At the PET-OMat-S+D3(BJ) (machine-learned potential) level, neutral interstitial H in hexagonal MoS8W3 (space group P-6m2) (48-atom cell, chemical potentials of the pure elements) shows a formation energy of 0.76 eV.
According to r²SCAN, Sn substituting for Ga (site 1 of 3) in Ga3AlO6 (space group R3) (1 in 12) has a lattice constant a of 4.987 Å, a lattice constant c of 13.40 Å, a mean distance from the doped site to its 6 nearest neighbours of 2.131 Å and a change in volume per atom of 2.963 %.